Computed values

crystal & symmetry & case & functional & remark & result \\
\hline
β-dialuminium titanium pentaoxide & No. 63 & - & HSE06 & - & complexity factor of the electrons in HSE06 1; electron mass in HSE06, in the lightest direction 1.66 mₑ; electron mass in HSE06, in the heaviest direction 4.09 mₑ; least vertical distance from the electrons' band to the next, near its edge, in HSE06 0.07 eV; assured complexity factor of the electrons in HSE06 1; assured density-of-states mass of the electrons in HSE06 2.75 mₑ \\
Ag$_2$Al$_2$Te$_3$Se & No. 5 & face: (1 1 -1) & a search for surface states (r2SCAN+rVV10) & may differ on a face or cut of like energy & calculated gap at the face 1.62 eV \\
YNi$_5$Zn$_7$ (011) & No. 44 & non-spin-polarized & r2SCAN & - & surface energy 1.56 J/m2 \\
Ba$_7$B$_4$S$_{13}$ & No. 15 & - & r2SCAN & - & density 3.75 g/cm³; energy above competing phases -15 meV/atom; cohesive energy 4.97 eV/atom \\
YSn$_2$ (131) & No. 63 & - & PBEsol & - & work function 3.87 eV \\
CuCd$_2$GaSe$_4$ & No. 121 & - & HSE06 & - & calculated band gap 1.32 eV \\
La$_2$ZnPtO$_6$ & No. 14 & - & DD-r2SCANH with spin-orbit coupling & - & excess of the least direct gap over the band gap by DD-r2SCANH 0.00 eV \\
Li$_2$CuGa$_3$ & No. 15 & - & r2SCAN & - & density 5.29 g/cm³; energy above competing phases 55 meV/atom; cohesive energy 2.85 eV/atom; states at Fermi level 0.23 per eV per atom \\
BaNiO2 & Cmcm & - & r2SCAN+U & - & energy of formation -2.01 eV/atom \\
NpNi$_4$Pt & No. 216 & - & r2SCAN & - & volume 13.6 Å³/atom \\
LiV$_2$O$_5$ & No. 31 & - & r2SCAN+U & - & density 3.32 g/cm³; energy above competing phases 52 meV/atom \\
Cd$_3$SeS$_2$ & No. 43 & neutral cadmium-site vacancy & r2SCAN+rVV10 & - & change of the net moment by a vacancy 0.00 μB \\
HoNi2Al5 & Immm & - & r2SCAN & - & bulk modulus 112 GPa \\
Hf$_3$Si (201) & No. 86 & - & r2SCAN+rVV10 & - & work function 3.74 eV \\
Ag$_3$SbS$_4$ & No. 31 & temperature: 300, carriers: electrons, doping: 19 & AMSET in r2SCAN with spin-orbit coupling & - & mobility of electrons at 300 K by AMSET 393 cm²/(V s); Seebeck coefficient with 10¹⁹ electrons per cm³ at 300 K by AMSET -105 μV/K; peak power factor with electrons at 300 K by AMSET 6.3 μW/(cm K²) \\
kesterite Ag$_2$ZnSiSe$_4$ & - & neutral silver-site vacancy & r2SCAN & - & change of the net moment by a vacancy 0.00 μB \\